Calculated properties

With r2SCAN meta-GGA, we obtain for the (001) surface of calcium metaborate [Pbcn] a surface formation energy of 0.44 J/m2.
Calculations on the (130) surface of TiV2N [C222_1] with r2SCAN meta-GGA yield a surface formation energy of 2.93 J/m2.
Calculations on the (10-1) surface of Cu5Au4Al [P-1] with r2SCAN meta-GGA yield a surface formation energy of 1.23 J/m2.
With r2SCAN meta-GGA, we obtain for the (1-10) surface of Fe5(PO4)4 [P-1] a surface formation energy of 0.64 J/m2.
Calculations on the (10-11) surface of SrMg2N2 [P-3m1] with r2SCAN meta-GGA yield a surface formation energy of 0.84 J/m2.
Calculations on the (001) surface of CaSeO4 [I41/a] with r2SCAN meta-GGA yield a surface formation energy of 0.50 J/m2.
Calculations on the (11-1) surface of NiTeO4 [P21/c] with r²SCAN+U yield a surface formation energy of 1.07 J/m2.
Calculations on the (100) surface of orthorhombic calcium zirconate with r²SCAN+rVV10 yield a surface formation energy of 1.57 J/m2.
Calculations on the (1-12) surface of In2SnBr6 [P-1] with r²SCAN+rVV10 yield a surface formation energy of 0.19 J/m2.
Calculations on the (100) surface of Ba8Sr7CaTi16O48 [I4mm] with r2SCAN meta-GGA yield a surface formation energy of 1.48 J/m2.
Calculations on the (11-20) surface of ZnInPSe [R3m] with r²SCAN+rVV10 yield a surface formation energy of 0.69 J/m2.
Calculations on the (0001) surface of vanadium disulfide [P6_3/mmc] with r²SCAN+rVV10 yield a surface formation energy of 0.20 J/m2.
With r²SCAN+U+rVV10, we obtain for the (110) surface of Ba2V3O9 [P2_1] (remark: may be polar) a surface formation energy of 0.84 J/m2.
With r2SCAN meta-GGA, we obtain for the (210) surface of CsCl-type MnRh a surface formation energy of 2.17 J/m2.
Calculations on the (001) surface of Ca2TiRuO6 [P2_1/c] with r2SCAN meta-GGA yield a surface formation energy of 1.37 J/m2.
Calculations on the (111) surface of Li2SnSeS2 [Cmc2_1] with r2SCAN meta-GGA yield a surface formation energy of 0.46 J/m2.